r²SCAN predicts that LaIrIn5 (P4/mmm) has a density of 8.87 g/cm³, an energy above competing phases of -28 meV/atom, a cohesive energy of 3.83 eV/atom and a states at Fermi level of 0.33 per eV per atom.